Simulation summary

* ZrV4Ru5 (P4/mmm), neutral Zr antisite on the Ru site (14-fold site), 40-site supercell: r2SCAN average outward relaxation of the first-neighbor shell around the defect 0.026 Å, greatest distance moved by any host atom 0.087 Å
* Ta3Ru (Pm-3n), neutral N interstitial, 32-site supercell: PBEsol DOS within ~0.4 eV of EF 0.612 states/eV per atom
* AgCu2PS4 (Pmn21), Hg dopant on an Ag site, 1 out of 4: HSE06 theoretical energy gap between occupied and unoccupied states 0.000 eV
* Ba3Pt7Cu2 (R-3m), neutral Ba vacancy (20-fold site), 36-atom cell, from the pure elements: HSE06 (remark: doubtful: it includes the strain energy of another functional's geometry) formation energy 3.74 eV
* Ba2CuZnO4 (P4/mmm), neutral H interstitial, 32-site supercell, all Δμ = 0 relative to the elemental phases: PBEsol formation energy 0.58 eV
* SnPt2STe3Se2 (Cm): PET-MAD-S 1.6 (machine-learned potential) (remark: doubtful: it includes the strain energy of another functional's geometry) enthalpy of formation -0.35 eV atom⁻¹
* Co2IrNi3GeSi5 (Pmm2): PBEsol+DMFT highest long-lived on-site d-electron moment in the paramagnetic (PM) phase 0.352 Bohr magnetons, maximum equal-time d-shell moment 1.370 Bohr magnetons, ratio of the quasiparticle effective mass to the band mass 1.494
* Mn6Co5Ge (Cmmm): r2SCAN magnetic moment per atom 2.21 μ_B/atom
* WAl5 (P6322), Y dopant on a W site, 1 out of 8: HISS DOS within ~0.4 eV of EF 0.175 states/eV per atom
* ordered Ba0.5Ca0.5IrO4 (C2): vdW-DF-C09 (remark: doubtful: it includes the strain energy of another functional's geometry) enthalpy of mixing ΔH_mix from the C2/c end members BaIrO4 and CaIrO4 23.25 meV per atom
* Ti3Cr3CN5 (P3m1), neutral Cr-site vacancy (site 3 of 3), 48-site supercell, all Δμ = 0 relative to the elemental phases: PET-OMat-S (machine-learned potential) (remark: not the ground state) formation energy 1.23 eV
* Hf4PdGa (P4/mcc): r2SCAN+D3(BJ)-ATM DOS within ~0.4 eV of EF 0.949 states/eV per atom
* Sc5SeS5 (100) surface (C2/m), 16.4 Å slab: LDA (remark: doubtful: it includes the strain energy of another functional's geometry) E_surf 1.76 J m-2
* LiBaInCl6 (P312), neutral H interstitial, 27-site supercell, all Δμ = 0 relative to the elemental phases: r2SCAN formation energy 1.85 eV
* TiPdZn2 (110) surface (F-43m), 8.6 Å slab: rMS-RPBEl theoretical bandgap energy 0.00 eV
* NbV2C2 (R-3m): r2SCAN lowest Γ-point phonon frequency excluding acoustic modes (imaginary reported as negative) 161.7 cm^-1
* ordered In0.5Ga0.5N, (100)-cut slab, approximately 8 Å in thickness, {11-20}-oriented in the parent hexagonal frame, yttrium in place of the outermost indium: HISS VBM depth below vacuum 4.66 eV
* Hf5MoFe4 (P4/mmm): HSE06 theoretical bandgap energy 0.00 eV
* Ni2CuIn2 (11-20) surface (P3m1), 8.4 Å slab: r2SCAN+rVV10 E_vac − EF 4.52 eV
* ordered Ga0.125Al0.875P0.875As0.125 (Cm), Si dopant on an Al site (site 5 of 7), 14.3% Si substitution: optB88-vdW theoretical energy gap between occupied and unoccupied states 0.000 eV
* Sr3Pt (P6322): r2SCAN+rVV10 enthalpy of formation -0.53 eV atom⁻¹
* NbS2F2 (P-1): r2SCAN+D3(BJ)-ATM+SOC mean atomic volume 16.7 Å^3/atom
* BeAs2 (P21/c), neutral As vacancy (site 3 of 4), 48-atom cell, As-rich: PET-OMat-S (machine-learned potential) formation energy 2.60 eV
* LaCrAs2 (11-20) surface (R-3m), 8.0 Å slab: HSE06 magnetic moment per atom 0.76 μ_B/atom
* CeCr4Mn3O12 (Im-3), neutral Cr-site vacancy, 40-site supercell: PBEsol (remark: not the ground state; doubtful: the average over energy may be far from the value at the Fermi level itself, and can even change the other way) DOS within ~0.4 eV of EF 0.473 states/eV per atom
* YPtAg (Cmcm): PBEsol (remark: without LO-TO splitting) highest phonon wavenumber at q = 0 (without LO–TO splitting) 183 cm^-1
* K5H4F (Immm): r2SCAN enthalpy of formation -0.81 eV atom⁻¹
* Sc3RuCoAl2Ga2 (Pm): r2SCAN+rVV10 DOS within ~0.4 eV of EF 0.519 states/eV per atom
* AgTeI (C2/m), (010) surface, 4.2 Å film: SOGGA theoretical minimum direct energy gap 0.456 eV
* Mn3FeZn2Al2 (Fmmm): PET-OMat-S (machine-learned potential) G_VRH 68.41 GPa, VRH-averaged elastic modulus E 171.5 GPa, highest Γ-point phonon frequency of the simulation cell 330.3 cm^-1, enthalpy of mixing ΔH_mix from the P4/mmm end members Fe2ZnAl and Mn2ZnAl -4.611 meV per atom, polycrystalline Poisson's ratio ν (Hill average) 0.254, polycrystalline longitudinal sound velocity 5.693 km/s
* FrK2NbO4 (I-42m), (100) surface, 9.7 Å film: HISS E_vac − E_CBM 2.06 eV
* Y4HfRh5 (110) surface (P4/mmm), 9.4 Å slab: PBEsol DOS within ~0.2 eV of EF 0.702 states/eV per atom